Simulation summary

- Ir$_4$Ni (space group #166), -2% (0001) biaxial strain: HSE06 average volume per atom 13 A^3/atom
- Ba$_2$Lu$_4$O$_9$Sr (space group #146): r²SCAN+D3(BJ) formation enthalpy -3.6 eV atom⁻¹
- AlZn$_3$ (space group #221): LDA lowest zone-centre optic mode frequency (negative when imaginary) 104.4 cm-1
- Ga$_3$InSe$_4$Te$_2$ (space group #8): PBEsol m$_h$* (harmonic average over directions) 0.666 m0